Task: estimate the GGA-PBEsol result for CdSnZn2Te4 in I-4, No. 82 (-0.75% uniaxial strain parallel to [001]).
Answer: calculated band gap 0.28 eV

Q: What does BLYP give for Mg2AuZn3 in R-3m, No. 166?
A: The density of states within about 0.2 eV of the Fermi level is 0.278 states/eV per atom.

Task: estimate the PET-OMat-S (machine-learned potential) result for Hf3VSi4 in Pmmm, No. 47.
Answer: formation energy -0.37 eV per atom

Q: What does GGA-PBEsol give for MgBeSi2As4 in I-4, No. 82?
A: The formation energy is -0.20 eV per atom.